DFT results

Q: What does DFT (PBEsol) give for tetragonal HfTiIr2Zn2Ga2 in P-4m2?
A: The formation energy is -0.52 eV/atom.

Task: estimate the DFT-LDA result for Mg2LiCuV2O8 in Amm2 (remark: doubtful: it includes the strain energy of another functional's geometry).
Answer: formation energy -2.60 eV/atom

Q: What does DFT (PBEsol) give for Hf3TiTa4Ge4 in I4mm?
A: The formation energy is -0.57 eV/atom.

Q: What does DFT (PBEsol) give for monoclinic K3EuBi2S6 in C2/m?
A: The formation energy is -1.11 eV/atom.

Task: estimate the r²SCAN+SOC result for rhombohedral Y2Se3 in R-3c.
Answer: formation energy -2.18 eV/atom

Q: What does DFT (PBEsol) give for monoclinic Sc2Si2Se7 in C2/m?
A: The formation energy is -0.79 eV/atom.

Task: estimate the mBEEF result for tetragonal Pt2CuAl in P4/mmm.
Answer: formation energy -0.84 eV/atom

Task: estimate the SCAN result for tetragonal Li3PSe4 in I-42m (remark: doubtful: it includes the strain energy of another functional's geometry).
Answer: formation energy -0.87 eV/atom

Q: What does DFT-LDA give for Pt6AlGe in I-42m (remark: doubtful: it includes the strain energy of another functional's geometry)?
A: The formation energy is -0.52 eV/atom.

Task: estimate the HSE06 hybrid DFT result for monoclinic Na2YScSeS3 in Pm.
Answer: formation energy -1.97 eV/atom

Task: estimate the DFT (PBEsol) result for tetragonal Fr2WOCl5 in I4mm.
Answer: formation energy -1.64 eV/atom

Q: What does r²SCAN+SOC give for trigonal Mg2Cd4Se5Te in P3m1?
A: The formation energy is -0.94 eV/atom.

Task: estimate the RPA@r²SCAN result for tetragonal ScRhIr2 in P4/mmm.
Answer: formation energy -0.63 eV/atom

Q: What does PET-MAD-S 1.6 (machine-learned potential) give for Ca3CuAg2 in P4/mmm?
A: The formation energy is -0.19 eV/atom.

Task: estimate the r²SCAN+SOC result for monoclinic AlGaB2Sb3As in Pm.
Answer: formation energy 0.12 eV/atom

Q: What does r2SCAN meta-GGA give for tetragonal MgHf2Sn in P4/mmm?
A: The formation energy is -0.19 eV/atom.

Q: What does r²SCAN+D3(BJ)-ATM+SOC give for tetragonal Ta5NbSi2 in P-4m2?
A: The formation energy is -0.34 eV/atom.

Task: estimate the AM05 result for orthorhombic TaNbCN in Pmma (remark: doubtful: it includes the strain energy of another functional's geometry).
Answer: formation energy -0.90 eV/atom

Q: What does WC give for hexagonal ZrTaAlC in P-6m2 (remark: doubtful: it includes the strain energy of another functional's geometry)?
A: The formation energy is -0.66 eV/atom.

Task: estimate the HSE06 hybrid DFT result for orthorhombic Pd8NiPt in Cmmm (remark: doubtful).
Answer: formation energy -0.12 eV/atom

Q: What does PET-OMat-S+D3(BJ) (machine-learned potential) give for monoclinic K4H4TeSSe2 in Cm?
A: The formation energy is -0.72 eV/atom.

Q: What does DFT (PBEsol) give for rhombohedral BAl4AsSb4 in R3m?
A: The formation energy is 0.14 eV/atom.

Q: What does PBEsol+D3(BJ) give for GaAl3As2Sb2 in P3m1?
A: The formation energy is -0.15 eV/atom.

Q: What does DFT-LDA give for trigonal RbK3Na2As2 in P3m1 (remark: doubtful: it includes the strain energy of another functional's geometry)?
A: The formation energy is -0.40 eV/atom.